{"formula": "alpha-quartz silica", "sg": "P3₂21, No. 154", "case": "V_O–V_Si pair, spin state with total moment 0 μB for defect charge +2 and 1 μB for defect charge +1, metastable form of the defect at charge +2", "xc": "r²SCAN", "remark": "a lower electronic state was found; it has rearranged away from the named sites; one charge is never the lowest (negative U); an unsure charge correction; less sure for a partly filled level; one charge would lose its carrier to a band", "mass-weighted displacement ΔQ between the charge states (+2/+1) [amu^½ Å]": 19.20, "largest displacement of an atom between the charge states (+2/+1) [Å]": 1.37}
{"formula": "free-standing HfO₂ slab (parent phase: monoclinic P21/c, orientation: (1̄01), cation layers: 8)", "case": "2 N substituted for 3 O, 1× per 35 Å² surface cell on each side", "xc": "HSE06 on r²SCAN+rVV10 geometries", "remark": "this method missed its lab check; the k-mesh can miss a band edge", "ionisation energy (from the bulk band edge, mean of both faces) [eV]": 7.71}
{"formula": "CHCHCHCHCHC dissociation into CHCHCHC and C₂H₂ on the Al-terminated (110) surface of γ-TiAl", "xc": "harmonic transition-state theory on rev-vdW-DF2", "remark": "this method missed its lab check on barriers", "log10 of the forward rate constant in s⁻¹ (200 °C)": 3.7, "log10 of the forward rate constant in s⁻¹ (300 °C)": 5.5, "log10 of the forward rate constant in s⁻¹ (400 °C)": 6.7, "log10 of the backward rate constant in s⁻¹ (300 °C, per site at unit coverages)": -1.2}
{"formula": "MoF₆/RuAl(110) adsorption system with a bare substrate", "case": "coverage 1.00 per nm², reacted: split into MoF5 (on Al and Ru) and F (on Al and Ru), 1 Mo-F bond opened", "xc": "vdW-DF2", "remark": "the same calculation in r2SCAN+rVV10 missed its lab check; other products may be lower", "reactive adsorption energy from the gas (negative if exothermic) [eV]": -3.33}
{"formula": "adsorbed cyclic CH(CH₂CH₃)CH₂CH₂CH₂CH₂ on the NiAl(110) surface exposing both Al and Ni", "xc": "rev-vdW-DF2", "remark": "this method missed its lab check", "adsorption energy (negative if bound) [eV]": -0.55, "formation energy (against CH4(g) and H2(g)) [eV]": 4.08}
{"formula": "Si(111) with one Cl on each top Si atom", "case": "etch step (*Si)SiCl3 → *SiCl + SiCl2(g) (SiCl2 leaving; once the site has reacted with 2 HCl), periodic surface cell, 1.15 nm² in area", "xc": "rev-vdW-DF2//r²SCAN+rVV10", "remark": "r2SCAN+rVV10 missed its lab check on barriers; includes the strain of a crowded layer", "activation barrier [eV]": 0.28}
{"formula": "MgCl2(10-14)", "case": "reaction MgH* + Cl* + H2(g) → MgH2* + HCl(g) at a top Mg atom (originally bonded to 5 Cl), 1.56 nm² cell", "xc": "r²SCAN+rVV10", "remark": "not checked against measurements", "reaction energy of the ligand's uptake [eV]": 2.28}
{"formula": "hydroxylated (0001) slab of wurtzite ZnO (bridging OH: 5.6 nm⁻²)", "case": "surface Zn atom (bonded to 3 O, and to Cl of the adsorbate; 1.3 Å below the adsorbate-free surface's top heavy atom) beside reacted SiMe3Cl (split into C3H9Si (on O) and Cl (on Zn)), adsorbed at an areal density of 0.92/nm²", "xc": "PBEsol ΔSCF on r²SCAN+rVV10 geometries", "remark": "its lab check passed, but had no case like this; the slab has an unscreened polarization field; the slab's own field lowers the top's lines by roughly 0.2 eV against the substrate's; its calibration, in a metal, may not carry over; other products may be lower", "core-level Zn 2p3/2 binding energy (from the vacuum level of the adsorbate-free surface, calibrated to one measured line) [eV]": 1024.41}